Simulation summary

Zn2HgSeTe2 (P3m1); rSCAN (remark: doubtful: it includes the strain energy of another functional's geometry); formation energy -0.44 eV/atom
In2B3N3P2 (Cm); DFT (PBEsol) (remark: doubtful: it includes the strain energy of another functional's geometry); formation energy -0.25 eV/atom
Mg2Mn2Ni11In7 (C2/m); DFT (PBE); formation energy -0.07 eV/atom
MgCd2ZnO4 (P3m1); DFT (PBEsol); formation energy -1.49 eV/atom